Computed values

We ran r²SCAN ΔSCF on P at the Si position neighboring a vacancy on the Si sublattice (P(Si)–V(Si)) in hafnon (hafnium silicate) (charge -3, atom: P with 4 O at 1.53 to 1.54 Å, part of the defect) (remark: such values missed their lab check, which had only other elements) and found that its P 2p BE shift referenced to the phosphorus-on-silicon defect with charge +1 is -1.01 eV, its initial-state contribution to the P 2p core-level shift relative to substitutional P on the Si site in charge state +1 is -1.02 eV and its final-state contribution to the P 2p core-level shift relative to P on the Si site in charge state +1 is 0.01 eV. When As at the Te position neighboring P at the Te position (As(Te)–P(Te)) in cubic cadmium telluride (charge +2, atom: P with 1 As at 2.34 Å and 3 Cd at 2.50 to 2.60 Å, part of the defect) is calculated with PBEsol ΔSCF on r²SCAN geometries (remark: such values missed their lab check, which had only other elements), the P 2p BE shift referenced to the phosphorus-on-tellurium defect with charge -1 is 1.42 eV.